First-principles data

Task: estimate the r2SCAN meta-GGA result for Mg3AlN3 in R3m.
Answer: modulus of rigidity (G) 88 GPa and Young's modulus E 217 GPa

Task: estimate the GGA-PBEsol result for Sc2O in Fd-3m.
Answer: modulus of rigidity (G) 49 GPa and Young's modulus E 128 GPa

Task: estimate the r2SCAN+rVV10 result for CsAlTe₂ in I4/mcm, No. 140.
Answer: modulus of rigidity (G) 12.9 GPa and Young's modulus E 32.1 GPa

Q: What does r2SCAN+rVV10 give for Sn₃TeS₅ in P31m, No. 157?
A: The modulus of rigidity (G) is 20 GPa and the Young's modulus E is 49 GPa.

Task: estimate the GGA-PBEsol result for Tc₆GeSi in P4/mmm, No. 123.
Answer: modulus of rigidity (G) 128 GPa and Young's modulus E 335 GPa

Q: What does r2SCAN meta-GGA give for Zn₃Be₂S₅ in Cm, No. 8?
A: The modulus of rigidity (G) is 46 GPa and the Young's modulus E is 116 GPa.

Q: What does r2SCAN+rVV10 give for AgSn₂SbTe₂Se₂ in Cmmm, No. 65?
A: The modulus of rigidity (G) is 25 GPa and the Young's modulus E is 65 GPa.

Q: What does r2SCAN meta-GGA give for Mg2Hf2PdCdB6 in P3m1?
A: The modulus of rigidity (G) is 89 GPa and the Young's modulus E is 222 GPa.

Task: estimate the r2SCAN+U result for Lu₇BiMo₄O₂₄ in P1, No. 1.
Answer: modulus of rigidity (G) 53 GPa and Young's modulus E 139 GPa

Task: estimate the r2SCAN+rVV10 result for TaNb₂TeIBr₃Cl₃ in Cm, No. 8.
Answer: modulus of rigidity (G) 15 GPa and Young's modulus E 38 GPa

Q: What does r2SCAN+rVV10 give for Sn₃TeSe₂ in P2₁/c, No. 14?
A: The modulus of rigidity (G) is 18 GPa and the Young's modulus E is 44 GPa.

Task: estimate the r2SCAN meta-GGA result for Pd2AuZn in P4/mmm.
Answer: modulus of rigidity (G) 46 GPa and Young's modulus E 126 GPa

Q: What does r2SCAN meta-GGA give for LaPd₃Se₄ in Pm3̄n, No. 223?
A: The modulus of rigidity (G) is 28 GPa and the Young's modulus E is 75 GPa.

Q: What does r2SCAN meta-GGA give for ScZr2B2N2 in R-3m?
A: The modulus of rigidity (G) is 196 GPa and the Young's modulus E is 463 GPa.

Q: What does r2SCAN meta-GGA give for Zr₃TeSe₂ in P6̄2m, No. 189?
A: The modulus of rigidity (G) is 69 GPa and the Young's modulus E is 173 GPa.

Q: What does r2SCAN meta-GGA give for Mg₃HgAs₁₆ in C2, No. 5?
A: The modulus of rigidity (G) is 17 GPa and the Young's modulus E is 46 GPa.